CH3N(C)CH2CNCH3* + O* → CH3N(C)CH2CNCH2* + OH* on Ni(111) by rev-vdW-DF2 (remark: not checked against measurements) → reaction energy (each species adsorbed separately) 0.65 eV
gas-phase reaction SeCl(OMe) → SeCl + OMe by CCSD(T)//PBE0-D3(BJ) (remark: not checked against measurements) → bond dissociation enthalpy at 298 K 231.3 kJ/mol
O vacancy in the vicinity of the a-SiO2/a-HfO2 interface (model no. 2), 1.2 Å into the amorphous SiO2 from interface 1, total charge 0, reaction: Si-Si + a free H atom → Si• + H-Si, or a bridge of H by DFT-r2SCAN (remark: one path at one site in one model; not checked against measurements) → forward barrier 0.05 eV, reverse barrier 0.72 eV, reaction energy (final less initial state) -0.67 eV
amorphous oxide with a metal composition of In:Ga:Zn = 1:1:2, Zn atom (bonded to 4 O at 1.86 to 2.06 Å), undefected host, quenched structure no. 6 by DFT-r2SCAN (remark: such values missed their lab check; a learned potential made the glass) → quadrupole coupling C_Q of ⁶⁷Zn -26.5 MHz, field-gradient asymmetry η 0.13
NiSi (space group Pnma), randomly placed Ni atoms on Si sites, 6.2 per 100 lattice sites, or 12% of the Si sites by LDA on PBEsol geometries (remark: many defects may have changed form on relaxing; a cell changed shape, which a film might not allow; not fully relaxed) → density of states at the Fermi level 0.38 states/(eV atom)
dipolar dissociation (DD) channel e⁻ + AlOBr → O⁻ + [AlBr]⁺ + e⁻ (gas phase) by B2GP-PLYP-D3(BJ)//ωB97X-D3(BJ) (remark: not checked against measurements) → thermochemical threshold energy at 0 K 11.98 eV
a-GaZnO (Ga:Zn = 1:2), Ga atom (bonded to 4 O; to 5 O without the defect; 2.09 Å from the defect) at an O vacancy (charge +2; the missing O was bonded to 1 Ga and 3 Zn; nearest metals Ga at 2.1 Å, Zn at 2.2 Å, Zn at 2.4 Å, Zn at 3.1 Å and Zn at 3.1 Å) by DFT-r2SCAN (remark: such values missed their lab check; a learned potential made the glass) → quadrupole coupling C_Q of ⁷¹Ga 18.4 MHz, field-gradient asymmetry η 0.56
the reaction NH2NH* → NHNH* + H* on Rh(111) by RPBE//rev-vdW-DF2 → activation barrier from the adsorbed reactant 1.11 eV